When a sheet of Mo3WSe2Te6 is calculated with PW91+SOC (remark: doubtful: it includes the strain energy of another functional's geometry), the energy of mixing from W2SeTe3 and Mo2SeTe3 as such sheets is 0.452 meV/atom.